{"compound": "GaN (gallium mononitride)", "system": "nitrogen-on-gallium antisite defect, M_tot = 1 μ_B at q = +3, M_tot = 0 μ_B at q = +2", "method": "DFT (r2SCAN)", "remark": "one charge would lose its carrier to a band; from an extrapolated curve; such barriers missed their lab check, and real ones can be far lower", "classical e⁻ capture barrier (CCD curve crossing, q_initial = +3) [eV]": 1.92, "Marcus-theory energy barrier to electron capture, initial charge +3 [eV]": 1.61, "Marcus activation energy for hole capture by the defect in charge state +2 [eV]": 0.25}
{"compound": "amorphous SiO2 with 4.1 OH/nm²", "system": "reaction O-H* + AlMe3 → O-AlMe2* + CH4 (AlMe3 = trimethylaluminium) at a full inhibitor layer of (dimethylamino)trimethylsilane (bound by SiMe3(NMe2) + H* → SiC3H9* + C2H7N; 2.8 per nm²), supercell area 1.45 nm², p_gas = 10 Pa", "method": "transition-state theory on optB88-vdW//r²SCAN+rVV10", "remark": "not checked against measurements; one patch of a glass that a learned potential made; the slab has a lower form; with estimated vibrations", "Arrhenius activation energy Ea with the adsorbed state as initial state, T = 250 °C [eV]": 1.11, "log10(k/s⁻¹) from the adsorbed state at 250 °C": -2.4, "log10 of the backward rate constant (s⁻¹) at 250 °C": -11.9, "log10 γ (γ = reaction probability per collision) at 250 °C": -12.8}
{"compound": "InGaZnO4 (indium gallium zinc oxide)", "space_group": "P2/m, No. 10", "system": "tungsten-on-gallium substitution, cation-ordered structure, total magnetic moment 0 μB for q = +3 and 1 μB for q = +2", "method": "DFT (r2SCAN)", "remark": "from an extrapolated curve; such values missed their lab check", "E_rel (q = +2, from the q = +3 geometry) [eV]": 0.85, "Huang-Rhys parameter for charge state +2, from the relaxed geometry of charge state +3": 22}
{"compound": "beta-Ga2O3", "space_group": "C2/m", "system": "interstitial N, charge +2, spin 1/2, about C1 symmetry, nucleus: Ga with 4 O at 1.83 to 1.89 Å, 2.86 Å from the atom with the most spin", "method": "r²SCAN on HSE06 geometries", "remark": "the isotropic part lacks core polarization; in a test radical the isotropic part was over 25% off the all-electron value", "isotropic hyperfine parameter a(⁶⁹Ga) [MHz]": -7.83, "Ga-69 dipolar hyperfine constant A_dip (A∥ = A_iso + 2A_dip) [MHz]": 0.94}
{"compound": "aqueous-phase oxidation of Si(GeH3)F2-GeH3 (a cluster representing SiGe) at the Si-Ge bond by the HO2⁻ ion", "system": "explicit solvation by 3 extra H2O, etchant conc. 1 M, nonconcerted oxidation, alternate mechanism to the lowest found", "method": "ωB97M-V/C-PCM//B3LYP-D4", "remark": "this method missed its lab check; rough, as a constrained structure stands in for a saddle; ωB97M-V's barriers for Ge and SiGe are far above those from measured etch rates", "Gibbs free energy barrier at 25 °C (largest rise from the reactants or any preceding minimum) [kJ/mol]": 66.7}
{"compound": "reaction TiH(N(CH3)2)2Cl* → Ti(N(CH3)2)2Cl* + H* on Al-terminated Al3Ti(110)", "method": "rev-vdW-DF2", "remark": "this method missed its lab check", "forward barrier Ea,fwd, referenced to the adsorbed reactant [eV]": 0.79}
{"compound": "GaP (gallium monophosphide)", "system": "boron-on-gallium substitution, uncharged", "method": "DFT-PBEsol", "B–P distance to the 4 nearest P neighbors [Å]": 2.07, "radial force constant kr between B and each of its 4 nearest P neighbours [eV/Å²]": 4.8}
{"compound": "Si (elemental silicon)", "system": "lithium-vacancy pair (Li_i–V_Si), M_tot = 2 μ_B at q = +1, M_tot = 3 μ_B at q = 0", "method": "DD-r²SCAN", "remark": "the spin is unsure; such barriers missed their lab check, and real ones can be far lower", "Marcus-theory energy barrier to electron capture, initial charge +1 [eV]": 1.24, "Marcus activation energy for hole capture by the defect in charge state 0 [eV]": 0.00}
{"compound": "amorphous Al2O3 with 7.2 OH per nm²", "system": "tetrakis(dimethylamido)molybdenum adsorbed on a full inhibitor layer of (dimethylamino)trimethylsilane (bound by SiMe3(NMe2) + H* → SiC3H9* + C2H7N; 2.7 per nm²), less one molecule per cell,, 1.11 nm² cell", "method": "transition-state theory on r²SCAN+rVV10", "remark": "not checked against measurements; one patch of a glass that a learned potential made; the slab has a lower form; with estimated vibrations", "Arrhenius activation energy Ea,des for desorption of the intact molecule, T = 250 °C [eV]": 0.77, "log10 of the pre-exponential factor for molecular desorption in s⁻¹ at 250 °C": 18.6, "lg(k_des/s⁻¹), molecular desorption, T = 150 °C": 9.5, "lg(k_des/s⁻¹), molecular desorption, T = 250 °C": 11.3, "lg(k_des/s⁻¹), molecular desorption, T = 350 °C": 12.4}
{"compound": "gaseous SiS2", "system": "name: silicon disulfide", "method": "ωB97M-V without VV10//ωB97X-D3(BJ)", "magnitude of the dipole moment [D]": 0.00}
{"compound": "Mn at the Σ3 (111)[1-10] symmetric tilt grain boundary of bcc Mo", "system": "solute coverage of one atom per 0.69 nm²", "method": "DFT (r2SCAN)", "remark": "not checked against measurements", "solute energy at the most stable free-surface site on either side of the fracture, relative to substitutional solution in bulk Mo (negative = segregates) [eV]": -0.83}
{"compound": "a shorted capacitor of polar (Pca21) Hf0.5Zr0.5O2 (001) between V(110) electrodes", "system": "8 cation planes thick, ordered alloy, bcc V strained to fit the film, abrupt single-domain model, polarization counted from cubic fluorite", "method": "PBEsol on r²SCAN+rVV10 geometries", "remark": "the same calculation in r2SCAN+rVV10 missed its lab check; includes any change in the interface's bonding", "ferroelectric modulation of the electron barrier height (polarisation away from minus towards the electrode) [eV]": 0.41}
{"compound": "monoclinic hafnium(IV) oxide", "system": "nitrogen-aluminum pair (N_O–Al_Hf), charge +3, spin 1/2, on the O site with 3 Hf at a mean 2.08 Å, about C1 symmetry, nucleus: Hf with 7 O at 2.02 to 2.38 Å, 3.36 Å from the atom with the most spin", "method": "hybrid DFT (HSE06)", "remark": "the isotropic part lacks core polarization", "smallest-magnitude principal value of the ¹⁷⁷Hf hyperfine tensor [MHz]": 5.74, "¹⁷⁷Hf A-tensor eigenvalue of intermediate magnitude [MHz]": 5.82, "¹⁷⁷Hf principal hyperfine coupling constant (largest in magnitude) [MHz]": 8.29}
{"compound": "the second intermediate in the aqueous cleavage of the Si-N bond of SiF3-NHSiH3 (a cluster model of silicon nitride) by water (helped by NH4⁺)", "system": "3 further explicit waters, etchant at 1 mol/L, associative path; at this point: adduct", "method": "B3LYP-D4/C-PCM", "length of the Si–N bond to the leaving group [Å]": 1.756, "Si–O bond distance (new bond) [Å]": 1.680, "angle subtended at the central atom by the added group and the leaving group [degrees]": 122}
{"compound": "gaseous MoCpMe(CO)", "system": "name: carbonyl(cyclopentadienyl)(methyl)molybdenum", "method": "PBE0-D3(BJ)//ωB97X-D3(BJ)", "remark": "not checked against measurements; a ground state's spin is unsure", "IP_vert [eV]": 6.97, "AIE [eV]": 6.23, "vertical electron affinity [eV]": 1.01, "EA (adiabatic) [eV]": 1.23}
{"compound": "Si0.5Ge0.5(100)-(2×1), with one H on each dimer atom", "system": "C atom (in C6H18N3Zr; bonded to 3 H and N; one of 6 alike) of the adsorbed product of the step Si-H* + Zr(NMe2)4 → Si-Zr(NMe2)3* + HNMe2, coverage 0.82 per nm²", "method": "HSE06 ΔSCF on r²SCAN+rVV10 geometries", "remark": "not checked against measurements; one random arrangement of the alloy; the product may have lower forms", "ΔEb(C 1s) vs. gas-phase Zr[N(CH3)2]4 (C bonded to 3 H and N) [eV]": -0.12}
{"compound": "LaF3(0001)", "system": "ligand transfer F* + Si(CH3)4 → CH3* + SiF(CH3)3, which hands CH3 to a top La atom (originally bonded to 9 F), 1.33 nm² cell", "method": "HSE06-D3(BJ)//r²SCAN+rVV10", "remark": "not checked against measurements; other bonds change too", "overall reaction energy, separated reactants to separated products [eV]": 1.33, "energy of reaction from the isolated reactants to the adsorbed products, without desorption [eV]": 1.17}
{"compound": "(2×2)-O/Ru(0001) (0.25 ML, hcp hollow)", "system": "surface Ru atom (bonded to H, O and 9 Ru; 1.1 Å below the adsorbate-free surface's top heavy atom; one of 2 alike) beside reacted AlH3(NMe3) (split into C3H11AlN (on O and Ru) and H (on Ru)), coverage 0.99 × 10¹⁴ cm⁻²", "method": "r²SCAN on r²SCAN+rVV10 geometries", "remark": "other products may be lower", "Bader atomic charge q(Ru) in the electronic ground state [e]": 0.31, "net Bader charge of the core-ionized ruthenium atom, core-hole charge included [e]": -0.01}
{"compound": "Sn in place of one Ir atom 4.4 Å below the Al/Ir-terminated IrAl(110) surface", "method": "rev-vdW-DF2", "signed vertical distance of Sn above the clean slab's top atoms [Å]": -4.27, "Sn displacement from the ideal lattice site [Å]": 0.16, "shortest Sn–Al distance [Å]": 2.76, "shortest Sn–Ir distance [Å]": 2.88, "net charge on tin (Bader partitioning) [e]": -0.03, "greatest distance moved by a host atom [Å]": 0.26}
{"compound": "C", "space_group": "Fd-3m", "system": "cleavage on the (100) plane, cut between atomic planes 0.89 Å apart, reconstructed in a cell of 2.52 × 5.03 Å", "method": "DFT (r2SCAN)", "remark": "not checked against measurements", "work of cleavage into two relaxed surfaces with the energetically most favourable structure found at the r2SCAN level [J m-2]": 10.38}
{"compound": "AlN(10-10), with one NH2 on each top Al and one H on each top N, after replacing 4.3 NH2 per nm² by Cl", "system": "reaction NH2(surface) + HCl(g) → Cl(surface) + NH3(g), 0.93 nm² cell", "method": "RPBE//r²SCAN+rVV10", "remark": "not checked against measurements", "mean ΔE_rxn from zero up to this coverage [eV]": -0.95, "mean energy of reaction for raising the coverage from 2.2 per nm² to this value [eV]": -0.92}
{"compound": "gas-phase reaction e + Ga(O2CH)2 → Ga(O2CH) + O2CH⁺ + 2e with rearrangement of the cation", "method": "ωB97M-V//ωB97X-D3(BJ)", "remark": "not checked against measurements", "thermodynamic energy threshold E_thr at 0 K [eV]": 9.76}
{"compound": "2D heterojunction of monolayer HfSe2 and polar α-In2Se3-structured monolayer Ga2Se3", "system": "(1×1)/(1×1) heterostructure, polar layer lattice-matched by strain and polarized away from the HfSe2 on its six-coordinate side", "method": "HSE06 on r²SCAN+rVV10 geometries", "remark": "not checked against measurements", "theoretical Eg [eV]": 1.23}
{"compound": "monoclinic ZrO2", "space_group": "P21/c", "system": "Re on Zr's site, net spin 2 μB at charge +1 and 3 μB at charge 0", "method": "DD-r²SCAN", "mass-weighted structural difference ΔQ = (Σ mi ΔR_i²)^½ between charge states +1 and 0 [amu^½ Å]": 4.17, "largest atom displacement on changing charge state, +1/0 [Å]": 0.43}